Computed values

Task: estimate the LAK on r2SCAN geometries result for an O atom (bonded to 2 Ga and 1 Zn at 1.83 to 1.86 Å) in amorphous InGaZnO4 of low density (5.53 g/cm³) (defect-free, quenched sample 8) (remark: such values missed their lab check; a learned potential made the glass).
Answer: C_Q(¹⁷O) 4.48 MHz

Q: What does transition-state theory on optB88-vdW//r2SCAN+rVV10 give for the reaction Si-H* + HfCl4 → Si-Cl* + HfHCl3 on α-cristobalite SiO2(101) with 4.9 Si-H per nm² (1.63 nm² cell, gas at 10 Pa) (remark: r2SCAN+rVV10 missed its lab check on sticking probabilities)?
A: The Arrhenius activation energy referenced to the adsorbed state at 250 °C is 1.12 eV, the lg(k/s⁻¹) for the reaction starting from the adsorbed state, 250 °C is 0.9, the log10 kr (reverse reaction, kr in s⁻¹) at 250 °C is 10.7 and the log10 of the reactive uptake coefficient at 250 °C is -11.5.